{"compound": "AlF adsorbed on an aluminum-terminated γ-TiAl(110) slab", "method": "RPBE//rev-vdW-DF2", "remark": "the same calculation in rev-vdW-DF2 missed its lab check on binding energies", "G_ads (harmonic), 10 Pa, 200 °C [eV]": -0.74, "G_ads (harmonic), 10 Pa, 300 °C [eV]": -0.51, "G_ads (harmonic), 10 Pa, 400 °C [eV]": -0.29}
{"compound": "atomic Cl adsorbed on Si-terminated HfSi(210) (axes b < c < a)", "method": "RPBE//rev-vdW-DF2", "remark": "the same calculation in rev-vdW-DF2 missed its lab check on binding energies", "G_ads (harmonic), 10 Pa, 200 °C [eV]": -2.69, "G_ads (harmonic), 10 Pa, 300 °C [eV]": -2.49, "G_ads (harmonic), 10 Pa, 400 °C [eV]": -2.29}
{"compound": "CH3CHNCH3 adsorbed on Ni/Si-terminated NiSi(111)", "method": "optB88-vdW//rev-vdW-DF2", "remark": "the same calculation in rev-vdW-DF2 missed its lab check on binding energies", "G_ads (harmonic), 10 Pa, 200 °C [eV]": -0.78, "G_ads (harmonic), 10 Pa, 300 °C [eV]": -0.49, "G_ads (harmonic), 10 Pa, 400 °C [eV]": -0.20}
{"compound": "C2H2 on Mo(321)", "method": "optB88-vdW//rev-vdW-DF2", "remark": "the same calculation in rev-vdW-DF2 missed its lab check on binding energies", "G_ads (harmonic), 10 Pa, 200 °C [eV]": -2.44, "G_ads (harmonic), 10 Pa, 300 °C [eV]": -2.18, "G_ads (harmonic), 10 Pa, 400 °C [eV]": -1.92}
{"compound": "CH2CH2CH2CH2CHCH ring adsorbed on W(110)", "method": "RPBE//rev-vdW-DF2", "remark": "the same calculation in rev-vdW-DF2 missed its lab check on binding energies", "G_ads (harmonic), 10 Pa, 200 °C [eV]": 0.79, "G_ads (harmonic), 10 Pa, 300 °C [eV]": 1.07, "G_ads (harmonic), 10 Pa, 400 °C [eV]": 1.35}
{"compound": "(110)-oriented IrAl with Al(N(CH3)2)2F adsorbed on its Al/Ir-terminated surface", "method": "rev-vdW-DF2", "remark": "this method missed its lab check on binding energies", "G_ads (harmonic), 10 Pa, 200 °C [eV]": -1.39, "G_ads (harmonic), 10 Pa, 300 °C [eV]": -1.07, "G_ads (harmonic), 10 Pa, 400 °C [eV]": -0.76}
{"compound": "iPr-dad adsorbed on Al/Ni-terminated NiAl(110)", "system": "iPr-dad: 1,4-diisopropyl-1,4-diazabutadiene", "method": "optB88-vdW//rev-vdW-DF2", "remark": "the same calculation in rev-vdW-DF2 missed its lab check on binding energies", "G_ads (harmonic), 10 Pa, 200 °C [eV]": -0.72, "G_ads (harmonic), 10 Pa, 300 °C [eV]": -0.41, "G_ads (harmonic), 10 Pa, 400 °C [eV]": -0.10}
{"compound": "CH3C(CH3)O adsorbed on Ni(111)", "method": "optB88-vdW//rev-vdW-DF2", "remark": "the same calculation in rev-vdW-DF2 missed its lab check on binding energies", "G_ads (harmonic), 10 Pa, 200 °C [eV]": 0.55, "G_ads (harmonic), 10 Pa, 300 °C [eV]": 0.83, "G_ads (harmonic), 10 Pa, 400 °C [eV]": 1.11}
{"compound": "CH3CH2CHCH2 on Rh(211)", "method": "rev-vdW-DF2", "remark": "this method missed its lab check on binding energies", "G_ads (harmonic), 10 Pa, 200 °C [eV]": -0.49, "G_ads (harmonic), 10 Pa, 300 °C [eV]": -0.22, "G_ads (harmonic), 10 Pa, 400 °C [eV]": 0.05}
{"compound": "SiF3N(CH3)2 surface species on a NiSi2(111) slab with silicon termination", "method": "r2SCAN+rVV10//rev-vdW-DF2", "remark": "the same calculation in rev-vdW-DF2 missed its lab check on binding energies", "G_ads (harmonic), 10 Pa, 200 °C [eV]": 0.74, "G_ads (harmonic), 10 Pa, 300 °C [eV]": 1.00, "G_ads (harmonic), 10 Pa, 400 °C [eV]": 1.25}
{"compound": "SiCl3N(CH3)2(ads) on TiSi(210) (Si-term., b < c < a)", "method": "optB88-vdW//rev-vdW-DF2", "remark": "the same calculation in rev-vdW-DF2 missed its lab check on binding energies", "G_ads (harmonic), 10 Pa, 200 °C [eV]": 0.34, "G_ads (harmonic), 10 Pa, 300 °C [eV]": 0.61, "G_ads (harmonic), 10 Pa, 400 °C [eV]": 0.87}
{"compound": "BHCl2 adsorbed on Ru(0001)", "method": "rev-vdW-DF2", "remark": "this method missed its lab check on binding energies", "G_ads (harmonic), 10 Pa, 200 °C [eV]": -0.89, "G_ads (harmonic), 10 Pa, 300 °C [eV]": -0.63, "G_ads (harmonic), 10 Pa, 400 °C [eV]": -0.37}
{"compound": "SiHI3 surface species on a NbSi2(10-12) slab with silicon termination", "method": "rev-vdW-DF2", "remark": "this method missed its lab check on binding energies; an adsorbate has partly split; some starts fell apart, so it may be short-lived", "G_ads (harmonic), 10 Pa, 200 °C [eV]": -0.36, "G_ads (harmonic), 10 Pa, 300 °C [eV]": -0.09, "G_ads (harmonic), 10 Pa, 400 °C [eV]": 0.17}
{"compound": "Al(CH3CH(CH2)CH3)2(acac) adsorbed on Al/Co-terminated CoAl(110)", "system": "acac: acetylacetonate", "method": "r2SCAN+rVV10//rev-vdW-DF2", "remark": "the same calculation in rev-vdW-DF2 missed its lab check on binding energies; the slab's lower magnetic state isn't used", "G_ads (harmonic), 10 Pa, 200 °C [eV]": -0.68, "G_ads (harmonic), 10 Pa, 300 °C [eV]": -0.32, "G_ads (harmonic), 10 Pa, 400 °C [eV]": 0.04}
{"compound": "adsorbed SiI3OH on the Mo–Si-terminated t-MoSi2(110) surface (t = tetragonal)", "method": "r2SCAN+rVV10//rev-vdW-DF2", "remark": "the same calculation in rev-vdW-DF2 missed its lab check on binding energies", "G_ads (harmonic), 10 Pa, 200 °C [eV]": -1.47, "G_ads (harmonic), 10 Pa, 300 °C [eV]": -1.19, "G_ads (harmonic), 10 Pa, 400 °C [eV]": -0.91}
{"compound": "AlClI2 adsorbed on the Al/Sc-terminated Al3Sc(111) surface", "method": "rev-vdW-DF2", "remark": "this method missed its lab check on binding energies", "G_ads (harmonic), 10 Pa, 200 °C [eV]": -1.00, "G_ads (harmonic), 10 Pa, 300 °C [eV]": -0.73, "G_ads (harmonic), 10 Pa, 400 °C [eV]": -0.47}